Calculated properties

| Formula | System | Theory | Remark | log10 of net reaction events per site per second at 150 °C, disregarding competing reactions | log10 of net reaction events per site per second at 250 °C, disregarding competing reactions | log10 of net reaction events per site per second at 350 °C, disregarding competing reactions |
|---|---|---|---|---|---|---|
| amorphous SiO2 with 4.1 OH per 100 Å² of surface | reaction [C4H12NSi]* + Ru(dmbd)(CO)3 → [C4H12NSi]Ru(dmbd)(CO)2* + CO (Ru(dmbd)(CO)3 = tricarbonyl(2,3-dimethylbutadiene)ruthenium) at a full inhibitor layer of bis(dimethylamino)dimethylsilane (bound by SiMe2(NMe2)2 + H* → SiC4H12N* + C2H7N; 2.1 per nm²), less one molecule per cell,, 1.45 nm² cell, gas at 10 Pa | transition-state theory on HSE06-D3(BJ)//r²SCAN+rVV10 | not checked against measurements; a higher saddle may lie on the way; an unconfirmed saddle; one patch of a glass that a learned potential made; the reference layer relaxed to a lower form; the slab has a lower form; with estimated vibrations | -20.5 | -17.3 | -15.0 |